Task: estimate the DFT-PBEsol result for hexagonal Nb₂Ni₃Al (No. 194).
Answer: N(E) within ~0.4 eV of EF 1.268 states/eV per atom, arithmetic mean of the Voigt and Reuss shear moduli 99.68 GPa, polycrystalline Young's modulus (Hill) 257.5 GPa, elastic constant C11 357.2 GPa, elastic constant C12 131.6 GPa and elastic constant C13 125.5 GPa

Task: estimate the r²SCAN+SOC result for orthorhombic YNbN₂ (No. 62).
Answer: N(E) within ~0.4 eV of EF 0.259 states/eV per atom

Task: estimate the DFT (LDA) result for trigonal NbWS₂Se₂ (No. 156).
Answer: N(E) within ~0.4 eV of EF 0.391 states/eV per atom

Q: What does LAK give for cubic RuIr₇ (No. 225)?
A: The N(E) within ~0.4 eV of EF is 0.895 states/eV per atom.

Task: estimate the optB88-vdW result for Fe_Co in orthorhombic Y₅Co₂Pt (No. 69) (1 in every 8 substituted).
Answer: N(E) within ~0.4 eV of EF 0.926 states/eV per atom

Q: What does DFT (r2SCAN) give for Al substituting for As in PtPd5As (P4/mmm) (1 in 4)?
A: The N(E) within ~0.4 eV of EF is 0.768 states/eV per atom.

Task: estimate the hybrid DFT (HSE06) result for Ag substituting for Pd (5-fold site) in La2Pd3InSi4 (P-4m2) (1 in 12).
Answer: N(E) within ~0.4 eV of EF 0.259 states/eV per atom

Task: estimate the HSE12s result for neutral V_S in rhombohedral In₂S (diindium sulfide) (No. 166) (simulation box of 24 atoms).
Answer: N(E) within ~0.4 eV of EF 0.326 states/eV per atom

Task: estimate the hybrid DFT (HSE06) result for a neutral Ni vacancy (4-fold site) in SrNi2Sb2 (P4/nmm) (30-atom cell).
Answer: N(E) within ~0.4 eV of EF 0.446 states/eV per atom

Task: estimate the hybrid DFT (HSE06) result for Zn_Ru in B2 ruthenium monosilicide (1 in every 16 substituted).
Answer: N(E) within ~0.4 eV of EF 0.162 states/eV per atom

Task: estimate the DFT-PBEsol result for hcp Y (P63/mmc).
Answer: N(E) within ~0.4 eV of EF 1.641 states/eV per atom

Task: estimate the DFT-PBEsol result for neutral Si_Mg in tetragonal Mg₂IrSi₂ (No. 127) (simulation box of 40 atoms).
Answer: N(E) within ~0.4 eV of EF 0.203 states/eV per atom

Task: estimate the DFT-PBEsol result for a Bi atom occupying an Al lattice site in NiAs-type AlAs (P63/mmc) (12.5% Bi doping).
Answer: N(E) within ~0.4 eV of EF 0.246 states/eV per atom

Task: estimate the AM05 result for a neutral Rh vacancy (10-fold site) in HfRhSn (P-62c) (36-atom cell).
Answer: N(E) within ~0.4 eV of EF 0.389 states/eV per atom

Task: estimate the DFT (r2SCAN) result for Nb_Ta in hexagonal Ta₂RhAl₃ (No. 194) (1 in every 12 substituted).
Answer: N(E) within ~0.4 eV of EF 0.563 states/eV per atom

Task: estimate the rMS-RPBEl result for neutral V_Au (next to 1 Au, 1 Cu and 6 Sn) in trigonal CoAu₂CuSn₄ (No. 156) (simulation box of 32 atoms).
Answer: N(E) within ~0.4 eV of EF 0.502 states/eV per atom